Computed values

[vdW-DF-cx] Hf₄MoPd₃ (space group P4/mmm), (110) facet, 11.5 Å film: work function = 3.69 eV
[r²SCAN+rVV10] LaCoGe₃ (space group I4mm), (100) facet, 8.6 Å film: work function = 4.08 eV
[DFT (r2SCAN)] AgAuPdSn (space group P3m1), (112̄0) facet, 6.2 Å film: work function = 4.41 eV
[DFT-PBEsol] ZrTa5Nb4 (space group P4/mmm), (110) surface, 9.3 Å film: work function = 4.64 eV
[SOGGA] Sc₂Sb (space group P4/nmm), (101) facet, 11.0 Å film: work function = 2.70 eV
[rVV10] PtPdTe₃S (space group P3m1), two-dimensional structure, 1 layer (remark: doubtful): work function = 4.49 eV
[DFT (r2SCAN)] Co₄Zn (space group I4/m), (110) facet, 11.8 Å film: work function = 4.41 eV
[BLYP] Sr₂Au (space group Pnnm), (001) facet, 11.2 Å film: work function = 2.47 eV
[DFT (LDA)] Mn₂Te₃ (space group P6₃/mcm), (101̄1) facet, 8.1 Å film: work function = 4.73 eV
[WC] Ti₂NbCN₂ (space group I4mm), (110) facet, 4.3 Å film: work function = 2.86 eV
[rMS-RPBEl] Mg₄Co (space group C2/c), (001) facet, 3.9 Å film (remark: doubtful): work function = 3.33 eV
[DFT-PBEsol] Hf₃ZrS₂Se₆, neutral selenium vacancy (site 6 of 6) in a sheet, 36-atom cell: work function = 4.88 eV
[mBEEF] V₂Mo₂C₃ (space group C2/m), (001) facet, 15.2 Å film: work function = 3.60 eV
[v2-sregTM] Nb4MoGe3 (space group I4/mcm), (101) surface, 11.3 Å film: work function = 4.15 eV
[DFT (r2SCAN)] TaSi (space group P2₁3), (001) facet, 5.0 Å film: work function = 3.93 eV
[r²SCAN+SOC] Y₃Au₄Ga₂ (space group C2/m), (001) facet, 7.7 Å film: work function = 4.03 eV